DFT results

Formula & Space group & Method & Result \\
\hline
C$_{22}$H$_{13}$ClN$_{2}$ & P$\bar{1}$ & r²SCAN+rVV10 & mean atoms-in-molecules (AIM) basin volume for C 10.6 Å³; mean atoms-in-molecules (AIM) basin volume for H 6.7 Å³; mean atoms-in-molecules (AIM) basin volume for N 15.5 Å³; mean atoms-in-molecules (AIM) basin volume for Cl 30.9 Å³ \\
Zr$_{6}$RuZn$_{5}$ & Cmmm & DFT (r2SCAN) & occupation n_4d per Zr atom 3.4; centroid of the occupied Zr 4d PDOS (E$_{F}$ = 0) -1.98 eV; occupation n_4d per Ru atom 7.3; centroid of the occupied Ru 4d PDOS (E$_{F}$ = 0) -2.75 eV; occupation n_3d per Zn atom 9.9; centroid of the occupied Zn 3d PDOS (E$_{F}$ = 0) -7.41 eV \\